* Ti3VGe4Si4 (C2, No. 5): LDA density of states within about 0.4 eV of the Fermi level 0.356 states/eV per atom
* CsPo (P63/mmc, No. 194): PBEsol+D3 (remark: without LO-TO splitting) highest zone-center phonon 68 cm⁻¹
* CrTiZrN3 (I4mm), (110) surface, 6.5 Å film: HSE12 magnetic moment 0.53 μB per atom
* ZrTi5N6 (P4/mmm), neutral N interstitial, 48-atom cell, from the pure elements: PET-OMAD-S (machine-learned potential) formation energy 3.16 eV
* Sn5BiSe6 (C2/m): HSE (remark: doubtful: it includes the strain energy of another functional's geometry) formation energy -0.33 eV per atom
* V2S3 (11-20) surface (R-3c, No. 167), 8.4 Å film: HSE (remark: doubtful) calculated band gap 0.63 eV
* SrZrPI (R3m, No. 160), sodium substituting for strontium (NaSr), 1 in 7: GGA-PBEsol substitution energy 0.90 eV
* Hf3Ti2In, thin film exposing the (010) face, about 13 Å thick ({110} on the underlying tetragonal axes): HSE work function 3.84 eV
* MnV5Co8Ga2 (Amm2, No. 38): GGA-PBEsol (remark: doubtful: it relaxed to a cell whose proportions differ from the given one's by over 8%) density of states within about 0.4 eV of the Fermi level 0.948 states/eV per atom, spin polarisation near the Fermi level 35.03 %, largest spin moment on one atom 2.871 μB, energy of mixing from Mn3Co4Ga and V3Co4Ga in the I4/mmm structure -7.065 meV/atom
* BaPd2Al9 (P6/mmm, No. 191), platinum substituting for palladium (PtPd), 1 in 4: GGA-PBEsol substitution energy -0.58 eV
* Sb2SeTe2 (P2/m, No. 10), 2D slab, 3 layers: r²SCAN+D3(BJ) cleavage energy 0.31 J/m²
* FeCuBi2O6 (R3), neutral Bi vacancy (site 2 of 2), 40-atom cell: GGA-PBEsol (remark: not the ground state) net spin moment of the cell 9 μB, largest spin moment on one atom 2.213 μB
* ScNi2Cu4 (101) surface (I4/mmm, No. 139), 7.4 Å film: GGA-PBEsol density of states within about 0.2 eV of the Fermi level 0.683 states/eV per atom
* Cd3ZnSe3Te (Pm, No. 6), indium substituting for zinc (InZn), 1 in 4: r²SCAN substitution energy 1.24 eV
* Cs3K2AuAs2 (R-3m, No. 166), neutral argon interstitial (Ar_i), 32-atom cell: HSE largest shift of a host atom 1.042 Å
* NaFeAlH6 (P312, No. 149), neutral antisite aluminum on the iron sublattice (AlFe), 72-atom cell, from the pure elements: LDA (remark: doubtful: it includes the strain energy of another functional's geometry) formation energy 1.08 eV
* Mn4Co3Ni (P4/mmm, No. 123): GGA-PBEsol volume 11.3 Å³ per atom
* HoAuPb (F-43m, No. 216): GGA-PBEsol density of states within about 0.2 eV of the Fermi level 2.651 states/eV per atom, mean Fermi velocity 0.784 10⁵ m/s, spin polarisation near the Fermi level -86.79 %, largest spin moment on one atom 3.581 μB
* MgY4In3, thin film exposing the (100) face, about 10 Å thick ({110} on the underlying cubic axes), with Ga for the outermost In: HSE density of states within about 0.2 eV of the Fermi level 0.577 states/eV per atom
* PbBiO2F (P21/m, No. 11): HISS electron effective mass 0.54 electron masses
* AgBrCl, neutral chlorine vacancy defect (VCl) in a sheet, 36-atom cell: r²SCAN+SOC density of states within about 0.4 eV of the Fermi level 0.747 states/eV per atom
* CaAl2S2Se2 (Cccm, No. 66), neutral aluminum vacancy defect (VAl), 56-atom cell: r²SCAN mean outward shift of the defect site's first shell of neighbours -0.196 Å, largest shift of a host atom 0.630 Å
* MgPt4Ni4 (I4/mmm, No. 139): LDA magnetic moment 0.10 μB per atom
* MgAlB4 (11-20) surface (P6/mmm, No. 191), 4.5 Å film: GGA-PBEsol density of states within about 0.2 eV of the Fermi level 0.291 states/eV per atom